r2SCAN + T-matrix and Boltzmann transport gives tantalum incorporated on the carbon sublattice in 4H-carborundum [#186] (4H phase, Ta displaced from the quasi-cubic C site into an interstitial-vacancy-like geometry, +3 charge state, 1×10²⁰ defects per cm³, without phonon-electron scattering, isotropic average) (remark: this method missed its lab check on dopants that give free carriers; the defect's scattering is probably a little low) a κ_lat at 300 K with boundary scattering (L = 20 nm) of 19.0 W m⁻¹ K⁻¹, a κ_lat at 300 K with boundary scattering (L = 100 nm) of 31.6 W m⁻¹ K⁻¹ and a κ_lat at 300 K with boundary scattering (L = 1000 nm) of 44.3 W m⁻¹ K⁻¹.